{"formula": "LaPd2Ga", "sg": "R-3m, rhombohedral", "case": "Al-for-Ga substitution, substituted fraction x = 1/8", "xc": "r²SCAN+SOC", "density of states within about 0.4 eV of the Fermi level [states/eV per atom]": 0.532}
{"formula": "Nb2Fe3Co", "sg": "R-3m, rhombohedral", "case": "Pd-for-Co substitution, substituted fraction x = 1/4", "xc": "r²SCAN+rVV10", "density of states within about 0.4 eV of the Fermi level [states/eV per atom]": 1.065, "spin polarisation near the Fermi level [%]": 9.82, "net spin moment of the cell [μB]": 35.17, "largest spin moment on one atom [μB]": 2.633}
{"formula": "A15 V3Sn", "sg": "Pm-3n, cubic", "case": "Mg-for-Sn substitution, substituted fraction x = 1/8", "xc": "r²SCAN+SOC", "density of states within about 0.4 eV of the Fermi level [states/eV per atom]": 1.319}
{"formula": "TiPo(11-20) slab", "sg": "P6_3/mmc, hexagonal", "case": "film 7.4 angstroms in thickness", "xc": "r²SCAN", "density of states within about 0.4 eV of the Fermi level [states/eV per atom]": 0.912}